rev-vdW-DF2 predicts that the band of the antisymmetric C-H stretch of CH3 bonded to Si (6 modes per cell) at the reacting site after the step Hf-O-H* + SiMe3(NMe2) → Hf-O-SiMe3* + HNMe2 (earlier: HfCl4 binds at O-H and loses Cl as HCl, then H2O replaces the grafted group's Cl with OH, releasing HCl (three times)) on low-cristobalite SiO2(101) (single-silanol coverage: 4.9 nm⁻²) (1.6 nm² supercell) (remark: not checked against measurements; another conformer than in r2SCAN+rVV10; the product may have lower forms) has an infrared intensity (per cell, field normal to the surface) of 9.1 km/mol.
DFT (r2SCAN) predicts that antipolar o-HfO2 (Pbca) with 6.25% of cation sites occupied by Y and 6.25% by Nb (coherent with the (001) plane of the polar phase at +2% biaxial strain, in its own most stable orientation, one SQS supercell (Hf28Y2Nb2O64)) (remark: not checked against measurements) has an energy relative to the polar Pca21 film of -14.6 meV per formula unit.
DFT (PBEsol) gives a single iridium adatom on platinum (111) subjected to 3% in-plane biaxial compression (remark: not checked against measurements) a hopping diffusion barrier in the easiest direction of 0.219 eV.
DFT (r2SCAN) predicts that a Bi-on-vanadium substitution in divanadium nitride (V2N) in P-31m (chemical-potential range limited by precipitation of the pure elements or by vacancies forming spontaneously, without other compounds as competing phases) (remark: not checked against measurements) has a solution energy (V-rich, Bi from bulk Bi) of 6.85 eV and a solution energy (N-rich, Bi from bulk Bi) of 5.21 eV.
r²SCAN+rVV10 predicts that a rutile cell of 16 TiO2 formula units in which 1 La and 1 Sb occupy Ti sites (most stable of the configurations tested, unstressed P1 structure, axes as in ideal rutile with a ≤ b) (remark: not checked against measurements; the rutile cell is partly reconstructed; the rutile cell can't hold a distortion that may lower it; undoped rutile TiO2 comes out much too soft; includes local shifts around the defects) has a mean polar displacement of Ti along a of 0.058 Å, a mean polar displacement of Ti along b of 0.002 Å and a mean polar displacement of Ti along c of 0.030 Å.
RPBE//rev-vdW-DF2 gives an adsorbed H atom on the Al-terminated Al3Ti(110) surface precovered with 11.4 C atoms/nm² (1.4 nm² surface supercell) (remark: the same calculation in rev-vdW-DF2 missed its lab check on clean surfaces; the surface itself rearranges; may include a further rebuilding of the surface) a formation energy (against H2(g)) of -0.51 eV and a change in adsorption energy from the clean surface (positive if weaker) of -0.52 eV.
DFT (r2SCAN) gives a Zn atom (bonded to 4 O; 3.31 Å from the defect) at an O vacancy holding two H (charge 0; as two H on metals; the missing O was bonded to 4 Zn; nearest metals Zn at 1.9 Å, Zn at 1.9 Å, Zn at 1.9 Å, Zn at 2.2 Å and Ga at 3.5 Å) in amorphous In-Ga-Zn oxide (In:Ga:Zn = 5:1:6) (remark: such values missed their lab check; a learned potential made the glass) a quadrupole coupling C_Q of ⁶⁷Zn of 20.4 MHz and a field-gradient asymmetry η of 0.30.
r²SCAN ΔSCF on r²SCAN+rVV10 geometries predicts that a Cl atom (in Cl4Mo; bonded to Mo) of the adsorbed product of the step MoCl5 → MoCl4* + Cl* on bare Ir(111) slab (at a coverage of 0.98/nm²) (remark: not checked against measurements; the product may have lower forms) has a core-level Cl 2p3/2 binding-energy shift (relative to Cl bonded to H in gaseous HCl, after adding the adsorbate-free surface's work function) of -4.04 eV, an initial-state part of the Cl 2p3/2 shift (relative to Cl bonded to H in gaseous HCl, after adding the adsorbate-free surface's work function) of -0.13 eV and a final-state (screening) part of the Cl 2p3/2 shift (relative to Cl bonded to H in gaseous HCl, after adding the adsorbate-free surface's work function) of -3.91 eV.